First-principles data

| crystal | symmetry | case | method | remark | result |
|---|---|---|---|---|---|
| Be7FeCu8 | Cmmm | middle pair | r²SCAN | - | electronic DOS in a window of about ±0.4 eV centered on the Fermi energy 0.319 states/eV per atom; spin polarisation of the electronic states near the Fermi level -23.64 %; net spin magnetization integrated over the cell 5.429 μ_B; largest atomic spin magnetic moment 2.797 μ_B |
| cubic V7Ge | Pm-3, no. 200 | aluminum on the germanium site, substitution level 1/4 | HSE06 | - | electronic DOS in a window of about ±0.4 eV centered on the Fermi energy 0.715 states/eV per atom |
| orthorhombic LaZnAl | Imm2, no. 44 | - | r2SCAN+D3(BJ)-ATM | doubtful: the average over energy may be far from the value at the Fermi level itself, and can even change the other way | electronic DOS in a window of about ±0.4 eV centered on the Fermi energy 0.509 states/eV per atom |
| ZrMn6Ge6 | P6/mmm | Ga substituting for Ge (site 2 of 3), 16.7% Ga | r²SCAN | - | electronic DOS in a window of about ±0.4 eV centered on the Fermi energy 0.407 states/eV per atom; spin polarisation of the electronic states near the Fermi level -3.84 %; net spin magnetization integrated over the cell 12.46 μ_B; largest atomic spin magnetic moment 2.353 μ_B |
| cubic LaTa4O12 | Im-3m, no. 229 | - | PBEsol | - | electronic DOS in a window of about ±0.4 eV centered on the Fermi energy 0.388 states/eV per atom |
| NiAs-type ZrTe | - | - | r²SCAN | - | electronic DOS in a window of about ±0.4 eV centered on the Fermi energy 0.435 states/eV per atom; G_Hill 58.85 GPa; E_VRH 147.3 GPa; elastic tensor component C11 132.9 GPa; elastic tensor component C12 66.91 GPa; elastic tensor component C13 78.13 GPa |
| hexagonal Nb3MoN4 | P-6m2, no. 187 | neutral niobium vacancy (site 1 of 2), 32 atoms per supercell | PBEsol | - | electronic DOS in a window of about ±0.4 eV centered on the Fermi energy 0.393 states/eV per atom |
| tetragonal SrMgPt2Sn | I-4m2, no. 119 | neutral antisite magnesium on the platinum sublattice, 25 atoms per supercell | optPBE-vdW | - | electronic DOS in a window of about ±0.4 eV centered on the Fermi energy 0.483 states/eV per atom |
| orthorhombic MgRuAs | Pnma, no. 62 | neutral nitrogen interstitial defect, 24 atoms per supercell | r2SCAN+D3(BJ)-ATM | - | electronic DOS in a window of about ±0.4 eV centered on the Fermi energy 0.389 states/eV per atom |
| tetragonal Ti2Ag | I4/mmm, no. 139 | - | BEEF-vdW | - | electronic DOS in a window of about ±0.4 eV centered on the Fermi energy 0.856 states/eV per atom |
| Sc2Ir3Sn2 | R3m | neutral Sc-on-Sn antisite (7-fold site), 28-atom cell | HSE06 | - | electronic DOS in a window of about ±0.4 eV centered on the Fermi energy 0.314 states/eV per atom |
| D022 Pd3In | - | germanium on the indium site, substitution level 1/8 | MGGAC | - | electronic DOS in a window of about ±0.4 eV centered on the Fermi energy 0.429 states/eV per atom |
| BaPd3Ge | Imma | neutral Pd vacancy (site 2 of 2), 30-atom cell | mBEEF | - | electronic DOS in a window of about ±0.4 eV centered on the Fermi energy 0.395 states/eV per atom |
| orthorhombic PtSi | Pnma, no. 62 | rhenium on the platinum site, substitution level 1/16 | r2SCAN+SOC | - | electronic DOS in a window of about ±0.4 eV centered on the Fermi energy 0.236 states/eV per atom |
| monoclinic VSnS2Se2 | Pm, no. 6 | - | r2SCAN+D3(BJ) | - | electronic DOS in a window of about ±0.4 eV centered on the Fermi energy 0.401 states/eV per atom; spin polarisation of the electronic states near the Fermi level 64.71 %; largest atomic spin magnetic moment 1.306 μ_B |
| triclinic Pd7Cu4In | P-1, no. 2 | - | HSE06 | - | electronic DOS in a window of about ±0.4 eV centered on the Fermi energy 0.273 states/eV per atom |
| CaMo6Se8 | R-3 | I substituting for Se (next to 1 Ca and 3 Mo), 1 in 16 | HSE06 | - | electronic DOS in a window of about ±0.4 eV centered on the Fermi energy 0.269 states/eV per atom |
| tetragonal Mg14YSc | P4/mmm, no. 123 | neutral hydrogen interstitial defect, 64 atoms per supercell | HSE06 | - | electronic DOS in a window of about ±0.4 eV centered on the Fermi energy 0.419 states/eV per atom |
| TaWSi4 | C2/m | Ge substituting for Si (next to 5 Si, 4 Ta and 1 W), 1 in 24 | rev-vdW-DF2 | - | electronic DOS in a window of about ±0.4 eV centered on the Fermi energy 0.247 states/eV per atom |
| tetragonal CsRbAg2Br6 | I-4m2, no. 119 | - | r²SCAN | - | electronic DOS in a window of about ±0.4 eV centered on the Fermi energy 0.234 states/eV per atom; enthalpy of mixing ΔH_mix from the I4/m end members RbAgBr3 and CsAgBr3 0.713 meV atom⁻¹ |
| monoclinic NiV2Se6 | C2/m, no. 12 | titanium on the vanadium site, substitution level 1/6 | r2SCAN+D3(BJ) | - | electronic DOS in a window of about ±0.4 eV centered on the Fermi energy 0.320 states/eV per atom |
| La4Pt3Ag | Pmm2 | Au substituting for Ag, 1 in 4 | r²SCAN | - | electronic DOS in a window of about ±0.4 eV centered on the Fermi energy 0.765 states/eV per atom |
| tetragonal TiTa2Si2 | P4/mbm, no. 127 | - | r²SCAN | - | electronic DOS in a window of about ±0.4 eV centered on the Fermi energy 0.316 states/eV per atom |
| tetragonal Ba2Au | I4/mmm, no. 139 | - | r2SCAN+D3(BJ)-ATM+SOC | - | electronic DOS in a window of about ±0.4 eV centered on the Fermi energy 0.888 states/eV per atom |
| orthorhombic CaTi2O4 | Cmcm, no. 63 | hafnium on the calcium site, substitution level 1/6 | OFR2 | - | electronic DOS in a window of about ±0.4 eV centered on the Fermi energy 0.464 states/eV per atom |
| Ta3TiV2C6 | P3m1 | neutral Ti vacancy, 48-atom cell | r²SCAN | - | electronic DOS in a window of about ±0.4 eV centered on the Fermi energy 0.328 states/eV per atom |
| tetragonal Mo2VO6 | P42/mnm, no. 136 | neutral molybdenum vacancy, 36 atoms per supercell | PBEsol | doubtful: the cell isn't fully relaxed | electronic DOS in a window of about ±0.4 eV centered on the Fermi energy 0.406 states/eV per atom; spin polarisation of the electronic states near the Fermi level 15.17 %; net spin magnetization integrated over the cell 2.093 μ_B; largest atomic spin magnetic moment 0.849 μ_B |
| tetragonal Ag12CuIn3 | P4/mmm, no. 123 | - | SG4 | doubtful | electronic DOS in a window of about ±0.4 eV centered on the Fermi energy 0.310 states/eV per atom |
| monoclinic Y4AgSeS2 | P2/m, no. 10 | neutral antisite selenium on the silver sublattice, 32 atoms per supercell | LDA | - | electronic DOS in a window of about ±0.4 eV centered on the Fermi energy 0.497 states/eV per atom |
| monoclinic FeCoNi4 | Pm, no. 6 | - | HSE06 | - | electronic DOS in a window of about ±0.4 eV centered on the Fermi energy 0.278 states/eV per atom; spin polarisation of the electronic states near the Fermi level -27.59 %; largest atomic spin magnetic moment 3.337 μ_B |
| NbRh | P4/mmm | Pb substituting for Nb, 1 in 16 | mBEEF | - | electronic DOS in a window of about ±0.4 eV centered on the Fermi energy 0.784 states/eV per atom |
| Ag3SeF2 | Immm | neutral He interstitial, 30-atom cell | HISS | - | electronic DOS in a window of about ±0.4 eV centered on the Fermi energy 0.155 states/eV per atom |